Calculated properties

According to transition-state theory on rev-vdW-DF2 on r²SCAN+rVV10 geometries, one Xe atom in densified amorphous SiO2 (remark: not checked against measurements; the glass is a bond-switching model; uncertain by an order of magnitude or more; a real film may be far more permeable) has a log10 of the permeability in mol/(m s Pa) (dilute gas, 25 °C, median over 5 cells) of -89.3, a log10 of the permeability in mol/(m s Pa) (dilute gas, 200 °C, median over 5 cells) of -61.7, a log10 of the permeability in mol/(m s Pa) (dilute gas, 400 °C, median over 5 cells) of -47.8 and a log10 of the permeability in mol/(m s Pa) (dilute gas, 900 °C, median over 5 cells) of -33.7.